{"compound": "Ba4I7Cl", "space_group": "Pm", "method": "DFT (r2SCAN)", "bulk elastic modulus [GPa]": 21}
{"compound": "TaNbAsP", "space_group": "Imm2", "method": "PET-OMAD-S (machine-learned potential)", "bulk elastic modulus [GPa]": 177}
{"compound": "AlInP2", "space_group": "P-4m2", "method": "DFT (PBEsol)", "bulk elastic modulus [GPa]": 77}
{"compound": "SnSi2Ge3", "space_group": "Pmn21", "method": "DFT (PBE)", "bulk elastic modulus [GPa]": 63}
{"compound": "Ta3Pb3Se4S2", "space_group": "P321", "method": "PET-OMat-S (machine-learned potential)", "bulk elastic modulus [GPa]": 59}
{"compound": "Ga5AlN6", "space_group": "R3", "method": "PET-OMat-S (machine-learned potential)", "bulk elastic modulus [GPa]": 172}
{"compound": "In2Ga2As3Sb", "space_group": "Amm2", "method": "PET-OMAD-S (machine-learned potential)", "bulk elastic modulus [GPa]": 53}
{"compound": "HfTiN2", "space_group": "Pmmn", "method": "MACE-MPA-0 (machine-learned potential)", "bulk elastic modulus [GPa]": 260}
{"compound": "MoWV2O8", "space_group": "P1", "method": "PET-OMat-S (machine-learned potential)", "remark": "doubtful", "bulk elastic modulus [GPa]": 193}
{"compound": "NbW2Mo3S6Se6", "space_group": "P-62m", "method": "GFN1-xTB (tight binding)", "bulk elastic modulus [GPa]": 49}
{"compound": "Sc2InAl2N5", "space_group": "R-3m", "method": "PET-OMat-S (machine-learned potential)", "bulk elastic modulus [GPa]": 200}
{"compound": "Cd4Te3Se", "space_group": "P-43m", "method": "PET-MAD-S 1.6+D3(BJ) (machine-learned potential)", "bulk elastic modulus [GPa]": 42}
{"compound": "Li2PdH4", "space_group": "I4/mmm", "method": "DFT (LDA)", "bulk elastic modulus [GPa]": 37}
{"compound": "Fe2CoAg", "space_group": "Pmmm", "method": "DFT (PBE)", "bulk elastic modulus [GPa]": 134}
{"compound": "BiSbI6", "space_group": "R3", "method": "PBE+D3(BJ)", "bulk elastic modulus [GPa]": 12}
{"compound": "Al4AsPSb2", "space_group": "Cm", "method": "DFT (PBE)", "bulk elastic modulus [GPa]": 60}